Simulation summary

crystal  symmetry  functional  result
CdCr4Se8  F-43m, no. 216  r2SCAN  Cr magnetic moment 2.83 μ_B
VCr2Pt9  P4/mmm, no. 123  r2SCAN  V magnetic moment 1.41 μ_B; Cr magnetic moment 3.15 μ_B